Computed values

Q: What does DD-RSH-CAM give for Y incorporated on the Al sublattice in ordered In<sub>0.125</sub>Al<sub>0.875</sub>N in #8 (chemically ordered alloy, 2a site, 4 N neighbors, mean bond length 1.91 Å)?
A: The nearest-neighbour distance d<sub>NN</sub> of Y (neighbour: N), charge +1 is 2.17 Å, the yttrium displacement from the lattice site in the +1 charge state is 0.09 Å, the nearest-neighbour distance d<sub>NN</sub> of Y (neighbour: N), charge 0 is 2.16 Å and the yttrium displacement from the lattice site in the 0 charge state is 0.04 Å.